First-principles data

Formula; Space group; Theory; Remark; Highest Γ-point phonon frequency [cm^-1]
TiMoAl6; C2/m; DFT (PBE); without LO-TO splitting; 362